Computed values

| Crystal | System | Theory | Remark | Result |
|---|---|---|---|---|
| O-site N near the a-Al$_{2}$O$_{3}$/a-InGaZnO$_{4}$ interface | 5.2 Å into the amorphous Al2O3 from interface 2, at a site bonded to 3 Al | r2SCAN meta-GGA | one site in one model; includes a wider rearrangement of the stack; not converged with the cell's size; an unsure charge correction; the same calculation in HSE06 missed its lab check | effective Hubbard correlation energy U of the defect at charge +2 0.28 eV |
| Sb on Si's site near the interface of SiO2 on Si3N4 | 1.3 Å into the amorphous SiO2 from interface 2, at a site bonded to 1 N + 3 O | HISS | one site in one model; the same calculation in HSE06 missed its lab check | effective Hubbard correlation energy U of the defect at charge 0 0.77 eV |
| C_i near SiO$_{2}$/4H-SiC on the polar (0001) and (0001̄) faces (model 3) | 4.8 Å into the amorphous SiO2 from interface 1, the Si face, (0001), of 4H-SiC against SiO2, bonded to 1 O + 1 Si at charge +2, bonded to 1 O + 2 Si at charge -2 | HSE06 hybrid DFT | one site in one model; a lower electronic state wasn't relaxed; includes a wider rearrangement of the stack; the defect moves or rebonds away from this site; not converged with the cell's size; its depth differs with its charge; this method missed its lab check | effective Hubbard correlation energy U of the defect at charge -1 0.64 eV |
| O vacancy close to the o-HfO$_{2}$(100)/a-Al$_{2}$O$_{3}$ heterointerface | 4.6 Å into the orthorhombic HfO2 from interface 2, at a site bonded to 3 Hf | TASK | one site in one model; the same calculation in HSE06 missed its lab check | effective Hubbard correlation energy U of the defect at charge +1 0.56 eV; effective Hubbard correlation energy U of the defect at charge 0 1.33 eV; effective Hubbard correlation energy U of the defect at charge -1 -0.32 eV |